We ran PBE on a neutral interstitial H atom (H$_{\mathrm{i}}$) in CaB$_{3}$C$_{3}$ (R3m) (28-atom cell, from the pure elements) (remark: doubtful: it includes the strain energy of another functional's geometry) and found that its formation enthalpy is 1.46 eV. When a neutral H interstitial in NiTeSe (P3m1) (27-atom cell, from the pure elements) is calculated with r2SCAN+D3(BJ), the formation enthalpy is 0.78 eV. We ran PET-OMat-S (machine-learned potential) on a neutral interstitial H atom (H$_{\mathrm{i}}$) in rock-salt ZrN (Fm$\bar{3}$m) (32-atom cell, Zr-rich) and found that its formation enthalpy is 1.35 eV. When a neutral interstitial Li atom (Li$_{\mathrm{i}}$) in AlGa$_{2}$InS$_{6}$ (R3) (30-atom cell, from the pure elements) is calculated with r2SCAN (remark: doubtful: it includes the strain energy of another functional's geometry), the formation enthalpy is -0.82 eV. We ran vdW-DF-C09 on a neutral Cd monovacancy (V$_{\mathrm{Cd}}$) in InCdScO$_{4}$ (R3m) (28-atom cell, from the pure elements) (remark: doubtful: it includes the strain energy of another functional's geometry) and found that its formation enthalpy is 5.69 eV. We ran PET-OMAD-S (machine-learned potential) on a neutral Se monovacancy (V$_{\mathrm{Se}}$) (site 2 of 3) in Mg$_{4}$Se$_{3}$Te (P3m1) (32-atom cell, from the pure elements) and found that its formation enthalpy is 3.88 eV. We ran r2SCAN on a neutral Cd-on-Te antisite defect (Cd$_{\mathrm{Te}}$) in wurtzite CdTe (P6$_{3}$mc) (36-atom cell, Cd-rich) and found that its formation enthalpy is 2.43 eV. When a neutral As-on-In antisite (site 4 of 4) in In7As6Sb (I-4m2) (28-atom cell, from the pure elements) is calculated with SevenNet-l3i5 (machine-learned potential), the formation enthalpy is 1.21 eV.